DFT results

Task: estimate the r2SCAN meta-GGA result for rhombohedral V2O3 (6 GPa).
Answer: relative volume change -2.432 %

Q: What does r2SCAN meta-GGA give for ordered Cd0.375Zn0.625Te [R3m] (1.5 GPa)?
A: The relative volume change is -3.050 %.

Task: estimate the r2SCAN meta-GGA result for BaF2 [P63/mmc] (at 4 GPa).
Answer: relative volume change -5.478 %

Q: What does r2SCAN meta-GGA give for Sn5S2SeTe2 [R-3m] (8 GPa)?
A: The relative volume change is -11.51 %.

Task: estimate the GGA-PBEsol result for Sn3Co8Cu4Si [R-3m] (4 GPa).
Answer: relative volume change -1.897 %

Task: estimate the r2SCAN+D3(BJ) result for C5H9NO3S [P1] (at 4.5 GPa).
Answer: relative volume change -15.23 %

Task: estimate the r2SCAN meta-GGA result for Ni4Ti3 [R-3] (9 GPa).
Answer: relative volume change -4.428 %

Q: What does r2SCAN meta-GGA give for PdZn6Co [P4/mmm] (20 GPa)?
A: The relative volume change is -10.60 %.

Task: estimate the r2SCAN+D3(BJ) result for S [I4/mmm] (at 2 GPa).
Answer: relative volume change -6.314 %

Q: What does r2SCAN meta-GGA give for Ga2Al4IrCe [P4/mmm] (6 GPa)?
A: The relative volume change is -4.952 %.

Task: estimate the r2SCAN meta-GGA result for Pb2SnTi3O9 [P4/mmm] (at 2 GPa).
Answer: relative volume change -1.012 %

Q: What does r2SCAN meta-GGA give for In5N2P2Sb [R3m] (1 GPa)?
A: The relative volume change is -1.334 %.

Q: What does r2SCAN meta-GGA give for AgMn2Hf3 [P4/mmm] (15 GPa)?
A: The relative volume change is -8.175 %.

Q: What does GGA-PBEsol give for AlH3 [R-3c] (at 20 GPa)?
A: The relative volume change is -23.97 %.

Task: estimate the HSE06+D3 result for Ga3AlTeSe3 [P3m1] (at 3 GPa).
Answer: relative volume change -9.175 %

Q: What does r2SCAN meta-GGA give for FeRuBi2O6 [P4/mmm] (20 GPa)?
A: The relative volume change is -8.427 %.

Task: estimate the r2SCAN+D3(BJ) result for ordered Zr0.2Ti0.8Se2 [P-3m1] (3 GPa).
Answer: relative volume change -6.922 %

Q: What does r2SCAN meta-GGA give for GeBi2Se2Te2 [R-3m] (2 GPa)?
A: The relative volume change is -4.368 %.

Task: estimate the HSE06 hybrid DFT result for LaInS2 [R-3m] (at 0.5 GPa).
Answer: relative volume change -1.177 %

Q: What does r2SCAN+D3(BJ) give for TaZrSe2Te2 [P-3m1] (1 GPa)?
A: The relative volume change is -2.793 %.

Q: What does r2SCAN meta-GGA give for Sn2AgCuPd4 [P4/nmm] (8 GPa)?
A: The relative volume change is -4.579 %.

Task: estimate the r2SCAN meta-GGA result for MoWTa2N4 [P3m1] (2 GPa).
Answer: relative volume change -0.554 %

Task: estimate the r2SCAN meta-GGA result for WZnN2 [P6_3mc] (10 GPa).
Answer: relative volume change -3.370 %

Q: What does r2SCAN meta-GGA give for Sn2SrBa2O7 [I4/mmm] (5 GPa)?
A: The relative volume change is -3.495 %.

Task: estimate the HSE06+D3 result for MoF6 [P-31m] (1.5 GPa).
Answer: relative volume change -10.88 %

Task: estimate the r2SCAN meta-GGA result for GaZn3Y4 [R-3m] (1 GPa).
Answer: relative volume change -1.444 %

Task: estimate the r2SCAN meta-GGA result for Al3Cu10Ni [P3m1] (12 GPa).
Answer: relative volume change -6.710 %

Task: estimate the GGA-PBEsol result for Ga4Fe2Sc [I4/mmm] (6 GPa).
Answer: relative volume change -4.173 %

Task: estimate the GGA-PBEsol result for Al2Fe7 [P-3m1] (2.5 GPa).
Answer: relative volume change -1.404 %

Q: What does GGA-PBEsol give for CoFe3Nb2 [P6_3/mmc] (8 GPa)?
A: The relative volume change is -3.017 %.

Task: estimate the HSE06 hybrid DFT result for Al2Ba2O5 [P4/mmm] (10 GPa).
Answer: relative volume change -5.972 %

Q: What does GGA-PBEsol give for Cr2Ti3C2N3 [I4mm] (4 GPa)?
A: The relative volume change is -1.563 %.